{"compound": "PdPtSi4", "space_group": "#43", "method": "AM05", "remark": "doubtful: it includes the strain energy of another functional's geometry", "formation energy from the elements [eV per atom]": -0.41}
{"compound": "Y2Cu2Te", "space_group": "#187", "method": "DFT-PBEsol", "formation energy from the elements [eV per atom]": -0.71}
{"compound": "CsAuZnSe2", "space_group": "#67", "method": "SevenNet-0 (machine-learned potential)", "formation energy from the elements [eV per atom]": -0.74}
{"compound": "VTaO4", "space_group": "P21/c", "method": "DFT-r2SCAN", "formation energy from the elements [eV per atom]": -2.93}